Computed values

We ran BSE on r²SCAN on Rb3RhF6 (Fm-3m) and found that its linear dichroism of the F K edge is 0.00 Mb and its depth of the F K edge's first peak under the conduction band by the Bethe-Salpeter equation is 4.4 eV.